Computed values

| formula | system | functional | remark | result |
|---|---|---|---|---|
| an O vacancy near the interface of amorphous Al2O3 on amorphous InGaZnO4 | 5.1 Å into the amorphous Al2O3 from interface 2, at a site bonded to 3 Al | HISS | one site in one model; one charge is only metastable; includes a wider rearrangement of the stack; not converged with the cell's size; a lower structure may be missing; the same calculation in HSE06 missed its lab check | Et − Ev (+2/+1), a-InGaZnO4 5.53 eV; Et − Ev (+2/0), a-InGaZnO4 4.66 eV |
| a-SiO2/a-InGaZnO4 interface with a nearby oxygen vacancy | 5.6 Å into the amorphous SiO2 from interface 2, at a site bonded to 2 Si | HISS | one site in one model; one charge is only metastable; not converged with the cell's size; the same calculation in HSE06 missed its lab check | Et − Ev (+2/+1), a-InGaZnO4 4.75 eV |